Simulation summary

Si, vanadium substitutional, charge 0, spin 1/2, about D2d symmetry, nucleus: Si with 4 Si at 2.35 to 2.36 Å, 5.98 Å from the atom with the most spin, mean of 8 alike by PBEsol on HSE06 geometries (remark: the ground state is unsure; not a gapped ground state in this method; sensitive to the k-mesh) → ∫(ρ↑ − ρ↓) dV over the atom's Voronoi cell -0.003 electrons